Computed values

crystal	space group	case	functional	remark	result
sinoite (Si2ON2)	-	Cl replacing N (Cl_{N})	r2SCAN meta-GGA	-	N_unpaired (q = +2) 0.0; N_unpaired (q = 0) 0.0; N_unpaired (q = -1) 1; N_unpaired (q = -2) 0.0; Cl local moment for q = -1 (PAW sphere) 0.04 μB
SrAu3In3	Pmmn	crystal structure from r²SCAN, cell edges a, b, c in order of increasing length	r2SCAN+SOC + Boltzmann transport with a constant mean free path	not checked against measurements	orbital magnetoresistance with the field perpendicular to the current (three-axis average, field × mean free path = 100 T nm) 3.8 %; orbital magnetoresistance with the field perpendicular to the current (three-axis average, field × mean free path = 1000 T nm) 78 %; longitudinal orbital MR (three-axis average, field × mean free path = 100 T nm) 2.0 %; longitudinal orbital MR (three-axis average, field × mean free path = 1000 T nm) 22 %
Al–ligand bond cleavage in Al(N(CH3)3)* to give Al* + N(CH3)3* on Cu(111)	-	-	RPBE//rev-vdW-DF2	this method puts whole depositions too far uphill	reaction energy E_rxn, non-interacting separate adsorbates 0.81 eV
AB-type thermal ALD process for Ir on Ir(111) (A = [Ir(chd)(EtCp)], B = CH3CH(CH3)OH)	-	doses: 10 Pa for 2 s then 100 Pa for 10 s, with 5 s purges, chd: 1,3-cyclohexadiene	a mean-field microkinetic model on rev-vdW-DF2 (worse than guessing on published processes)	this model missed its lab check; the model has no sink for the precursor's carbon, so any that stays limits growth; no growth of Ir, with solid C favoured; that may be false, as this functional puts deposition too far uphill	net Ir loading per cycle at T = 100 °C 0.00 atoms/nm²; net Ir loading per cycle at T = 200 °C 0.00 atoms/nm²; net Ir loading per cycle at T = 300 °C 0.00 atoms/nm²; net Ir loading per cycle at T = 400 °C 0.00 atoms/nm²
bare W(110)	-	reaction [C4H10N]* + HfCp(NMe2)3 → NMe2* + [C4H10N]Hf(C5H5)(NMe2)2 (HfCp(NMe2)3 = (cyclopentadienyl)tris(dimethylamido)hafnium) at a full inhibitor layer of butylamine (bound by BuNH2 → C4H10N* + ½ H2; 6.1 per nm²), less one molecule per cell,, 1.48 nm² cell, gas at 10 Pa	transition-state theory on optB88-vdW//r2SCAN+rVV10	not checked against measurements; from a constrained structure, not a true saddle; the final products' energy is unknown; with estimated vibrations	log10(r_net / s⁻¹) per site at 150 °C, competing reactions neglected -94.6; log10(r_net / s⁻¹) per site at 250 °C, competing reactions neglected -77.9; log10(r_net / s⁻¹) per site at 350 °C, competing reactions neglected -66.5
alpha-Al2O3	-	Ge replacing Al (Ge_{Al}), -1 charge state, 1 × 10²⁰ defects per cm³, excluding phonon scattering by free carriers	HSE06 (partly with r2SCAN force constants) + T-matrix and Boltzmann transport	the same calculation in r2SCAN missed its lab check on dopants that give free carriers; the defect's scattering is probably a little low	mean defect scattering rate of 2 THz phonons 1.1 ns⁻¹; mean defect scattering rate of 3 THz phonons 10 ns⁻¹; mean defect scattering rate of 4 THz phonons 200 ns⁻¹; mean defect scattering rate of 6 THz phonons 130 ns⁻¹; mean defect scattering rate of 8 THz phonons 150 ns⁻¹; mean defect scattering rate of 12 THz phonons 190 ns⁻¹
H-substituted SnO2 (P42/mnm, O-site dopant fraction x = 2.08%, N_H = 1.1×10²¹ cm⁻³)	-	neutral dopants on a regular lattice, r2SCAN cell of the dopant-free crystal, SOC off	LAK on r2SCAN geometries	the same calculation in HSE06 missed its lab check	Moss–Burstein shift from rigid-band filling of the pure host to the same electron concentration 1.445 eV; optical effective mass of the undoped host in the rigid-band approximation at the same electron concentration 0.408 m₀; unscreened plasma energy E_p for an equal density of conduction electrons in the frozen band structure of the undoped crystal 1.97 eV
gaseous SCl3	-	name: sulfur trichloride	binary-encounter-Bethe (BEB) theory on Hartree-Fock orbitals with an ωB97M-V threshold	-	total electron ionization (EI) cross-section maximum 12.3 Å²
anatase TiO2 with 1 Ti replaced by Si in a supercell of 8 formula units	-	(001) film at -2% biaxial strain, space group P2, the ideal anatase cell's axes a ≤ b	DFT-LDA	the same calculation in r2SCAN+rVV10 missed its lab check; r2SCAN+rVV10 missed a lab check of how strain shifts anatase's soft mode	polar soft-mode frequency ω_SM along a 499 1/cm; frequency of the b-polarised soft phonon 499 1/cm; soft-mode wavenumber along c 373 1/cm; relative weight of the soft mode in the phonon part of the permittivity (E ∥ a) 0.10; soft-mode fraction of the ionic dielectric tensor component ε_ion,bb 0.10; soft-mode fraction of the ionic dielectric constant along c 0.64
Ag substituting for Ni at the Σ3 (112)[1-10] symmetric tilt grain boundary in NiAl with the CsCl structure	-	most compressed Ni substitutional site, solute coverage 1/0.80 nm⁻²	r2SCAN meta-GGA	not checked against measurements	E_seg relative to a substitutional site in bulk NiAl (negative if bound) 0.13 eV
H-passivated Si0.75Ge0.25(001)-(2×1) strained to the Si lattice constant (−1.0%)	-	reaction Si2H6(g) + H* → SiH3* + SiH4(g) (exchange with a surface group; the molecule's Si atom gives one of its own H atoms to the leaving group, and takes the surface's) at a surface Si atom, periodic surface cell, 2.36 nm²	transition-state theory on ωB97M-V//r2SCAN+rVV10	not checked against measurements; one random arrangement of the alloy	log k (base 10, s⁻¹) referenced to the adsorbed state, T = 800 °C 3.7; log k (base 10, s⁻¹) referenced to the adsorbed state, T = 1000 °C 5.1
diffusion of the Ti vacancy along the coincidence interface of C54 TiSi2(001) with Si-terminated 3C-SiC(111)	-	SiC strained 1.6% and 1% to fit a 3:7 ratio of surface cells at 10.7° rotation, in the setting with a shortest and c longest	DFT (PBEsol)	the same calculation in r2SCAN missed its lab check; an idealized interface; may depend on the cell's width	migration barrier E_m, [110] direction 3.25 eV; in-plane hopping barrier perpendicular to [110] 3.25 eV; lowest activation energy for migration along the boundary minus that in the bulk -0.59 eV; migration barrier in the easiest direction minus the bulk's, plus the segregation energy -2.58 eV
CH3OH(a) → CH3O(a) + H(a) on CoSi(100)-Co/Si	-	-	rev-vdW-DF2	this method missed its lab check	E_TS − E_IS, with the adsorbed reactant as initial state 0.76 eV; E_TS − E(gas-phase reactant) -0.07 eV
isolated Ru adatom on Co(0001) under 3% biaxial compressive strain	-	-	RPBE	-	shortest distance to an Co atom at the most stable adsorption site 2.36 Å; z_ad − z_top(clean) at the lowest-energy site 1.87 Å; Bader charge q in the most favorable site -0.06 e; abs(m_s) of the adatom from Hirshfeld partitioning, lowest-energy adsorption site 2.10 μB; energy in the hcp hollow less that in the fcc hollow -0.064 eV
Gd-doped antipolar orthorhombic Pbca Hf0.5Zr0.5O2 with 6.25% Gd on the cation sites and 1.56% charge-compensating O vacancies on the O sites	-	Hf15Zr15Gd2O63 SQS supercell, one configuration, matched to the polar phase's (111) plane at -3% biaxial strain, own lowest-energy orientation	r2SCAN meta-GGA	not checked against measurements; 4f levels left out	calculated E_g (counting any defect levels) 3.83 eV
InGaZnO4 in a low-density amorphous state at 5.24 g/cm³	-	Ga atom (with a share of the trapped electrons; neighbours O at 1.91, 1.93 and 1.94 Å; nearest metal Zn at 2.57 Å; 1.86 Å from the defect) at an O vacancy (charge 0; the missing O was bonded to 1 In, 2 Ga and 1 Zn; nearest metals Zn at 1.7 Å, Ga at 1.8 Å, Ga at 1.9 Å, In at 2.5 Å and Zn at 3.7 Å)	LAK ΔSCF on r2SCAN geometries	not checked against measurements; a learned potential made the glass	XPS chemical shift ΔE_b of the Ga 2p level relative to its mean in the defect-free film -0.42 eV